Calculated properties

compound, symmetry, case, theory, closest Ni···Ni contact [Å], d_min(Ni–Sc) [Å], d_min(Ni–Al) [Å], closest Sc···Sc contact [Å], d_min(Sc–Al) [Å], closest Al···Al contact [Å]
Al3Sc, Pm-3m, "random substitution of aluminum by nickel, 2.9 per 100 lattice sites, or 4% of the Al sites", DFT-PBEsol, 2.97, 2.84, 2.64, 3.97, 2.75, 2.70